Calculated properties

Within MACE-MPA-0+D3(BJ) (machine-learned potential), TiSnPt2S7Te in Cm is found to have a transverse elastic wave velocity in the polycrystal of 1.907 km s⁻¹ and an elastic Debye temperature θ_D of 231.2 K.